formula  symmetry  theory  highest polar longitudinal frequency [cm-1]
P2S6Ti  Fdd2  r2SCAN  618